Calculated properties

gaseous cyclo[CH(SiCl3)CHCHCHCH], 10 Pa in 100 Pa of N2 by unimolecular rate theory on ωB97M(2)//PBE0-D3(BJ) (remark: the same calculation in ωB97M-V missed its lab check on main-group rates; faster routes may be missing) → log10 of an upper bound on the total one-step unimolecular decomposition rate in s⁻¹ (100 °C) -25.7, log10 of an upper bound on the total one-step unimolecular decomposition rate in s⁻¹ (200 °C) -16.0, log10 of an upper bound on the total one-step unimolecular decomposition rate in s⁻¹ (300 °C) -9.7, log10 of an upper bound on the total one-step unimolecular decomposition rate in s⁻¹ (400 °C) -5.3, temperature at which an upper bound on the total one-step unimolecular decomposition rate reaches 0.01 s⁻¹ 505 °C
amorphous oxide with a metal composition of In:Ga:Zn = 2:1:2, O atom (neighbours Ga at 1.79 Å (which has 4 O), Ga at 1.88 Å (3 O), Zn at 2.03 Å (6 O); 2.68 Å from the defect) at an O vacancy (charge 0; the missing O was bonded to 1 In and 2 Ga; nearest metals Ga at 1.2 Å, In at 1.9 Å, Ga at 2.1 Å, Ga at 3.3 Å and Zn at 3.4 Å) by r2SCAN with a full core hole (remark: such values missed their lab check; a learned potential made the glass; it may ionize in a larger cell) → shift of the onset of the O K-edge absorption (relative to the same atom without the defect) -0.57 eV, shift of the centroid of the O K-edge absorption (relative to the same atom without the defect) 0.06 eV
isolated neutral N–Rb atom pair, in the lowest electronic state located by scalar-relativistic r2SCAN → energy of the next electron configuration found above the lowest (2 Å apart) 0.90 eV, energy of the next electron configuration found above the lowest (2.2 Å apart) 0.44 eV
Ir(CH2CHCH2)2(CH2CHCH)* fragmentation step giving Ir(CH2CHCH2)2* + CH2CHCH* on an Ir(111) slab by r2SCAN+rVV10//rev-vdW-DF2 (remark: this method puts whole depositions too far uphill) → reaction energy (each species adsorbed separately) -0.60 eV
vanadium aluminum carbide (V2AlC) (P63/mmc, No. 194), Ru_C by optB86b-vdW on r2SCAN geometries (remark: not checked against measurements) → solution energy (against bulk Ru and diamond) 5.62 eV
gaseous [Cd(OH)2]2 by PBE0-D3(BJ) (remark: a structure keeps a stray imaginary mode) → shortest Cd-O distance (centre to ligand) 1.992 Å, longest Cd-O distance (centre to ligand) 2.164 Å, intrinsic atomic orbital charge on the central Cd 1.46 e, Bader charge on the central Cd 1.26 e, distance between the two central atoms 3.376 Å
adsorbate-free Ru (0001) facet, surface Ru atom (bonded to H and 9 Ru; level with the adsorbate-free surface's top heavy atom; one of 4 alike) beside reacted SiH3(NMe2) (split into C2H6NSi (on Ru) and 3 × H (on Ru)), coverage 0.99 × 10¹⁴ cm⁻² by r2SCAN+rVV10 (remark: other products may be lower) → bond length Ru-H 1.95 Å, shortest bond length Ru-Ru 2.57 Å, longest bond length Ru-Ru 2.72 Å
hydrogen atom transfer from adsorbed AlH(N(CH3)3) to the Ni(111) surface leaving adsorbed Al(N(CH3)3) by harmonic transition-state theory on rev-vdW-DF2 (remark: this method missed its lab check on barriers) → log10 of the backward rate constant in s⁻¹ (300 °C, per site at unit coverages) 10.8
gas-phase reaction HfI4 + Si(OH)2(OSiH3)2 → Hf(OSi(OH)(OSiH3)2)I3 + HI, second reactant: a molecular model of a geminal silanol; surface modeled: silica by transition-state theory with Eckart tunneling on PW6B95-D3(BJ)//ωB97X-D3(BJ) (remark: not checked against measurements; another of the model's groups binds in the highest saddle, which may lie too low; overstated, as the saddle lies below the reactants) → log10 of the rate constant in cm³ molecule⁻¹ s⁻¹ (100 °C, high-pressure limit) -13.7, log10 of the rate constant in cm³ molecule⁻¹ s⁻¹ (200 °C, high-pressure limit) -14.4, log10 of the rate constant in cm³ molecule⁻¹ s⁻¹ (300 °C, high-pressure limit) -14.8, log10 of the rate constant in cm³ molecule⁻¹ s⁻¹ (400 °C, high-pressure limit) -15.1
Hf0.5Zr0.5O2 (orthorhombic) between two W(001) contacts, W atom (bonded to 13 W at 2.59 to 3.26 Å; 1.4 Å into the electrode from the electrode's outer plane that the polarization points towards) in a stack by r2SCAN ΔSCF (remark: atoms' shifts narrowly missed their lab check; one small model of the interface) → core-level W 4f7/2 binding energy (from the Fermi level, calibrated to one measured line) 30.87 eV, core-level W 4f binding-energy shift (relative to the mean line inside the electrode) -0.09 eV
gaseous Nb(NtBu)H⁻, quartet, anion of: (tert-butylimido)hydridoniobium by ωB97X-D3(BJ) (remark: a ground state's spin is unsure) → zero-point energy 3.519 eV
hydrogenated amorphous silicon carbonitride (SiCN:H) with 21% H (modelled as Si46N32C26H28), reaction Si-C + HF → Si-F + H-C of one molecule with one Si-C bond, at one 1.91 Å bond picked for a low product, with the attacked Si bonded to 2 N and 2 C, and the leaving C to 1 H and 3 Si at angles of 84°, 114° and 122° to the bond by transition-state theory on r2SCAN+rVV10 (remark: not checked against measurements; the glass is a bond-switching model; this glass's gap and easiest reactions may be those of defects; may be several orders of magnitude too high; no tunnelling or back reaction) → log10 of the rate constant in s⁻¹ (once the molecule is beside the bond, 25 °C) -8.5, log10 of the rate per bond in s⁻¹ (in equilibrium with the gas at 1 bar, 25 °C) -8.5
α-cristobalite SiO2(101) with 4.9 single silanols per nm², etch step (*O)3SiF + H2(g) → (*O)2SiHF + *OH (H2 breaking the Si-O back bond), 1.63 nm² cell by r2SCAN+rVV10 → change in the cell's outward dipole (with the products adsorbed, from the surface before the step) 0.12 e Å
bare W(110), ordered monolayer of the alcohol C18H38O (R-OH → RO* + ½ H2, R = octadecyl), 4.72 molecules per nm², 1 per cell by BEEF-vdW on rev-vdW-DF2 geometries (remark: not checked against measurements) → reaction energy per molecule (from the uncoated surface and the gas, negative if favourable) -2.40 eV, work function of the uncoated surface 5.07 eV
adsorbate-free α-Al2O3(0001), ligand transfer O* + SiF4 → O-SiF3* + F*, which hands F to a top Al atom (originally bonded to 3 O), 1.37 nm² surface cell by transition-state theory on r2SCAN+rVV10 (remark: not checked against measurements; the saddle may be that of another motion) → log10 of the rate constant of crossing the barrier in s⁻¹ (from the adsorbed state, 150 °C) 7.7, log10 of the rate constant of crossing the barrier in s⁻¹ (from the adsorbed state, 250 °C) 8.7, log10 of the rate constant of crossing the barrier in s⁻¹ (from the adsorbed state, 350 °C) 9.4
Rh(211) with adsorbed RhCl(CO) by RPBE//rev-vdW-DF2 (remark: the same calculation in rev-vdW-DF2 missed its lab check) → formation energy (against Rh(s), CH4(g), H2O(g), HCl(g) and H2(g)) 0.43 eV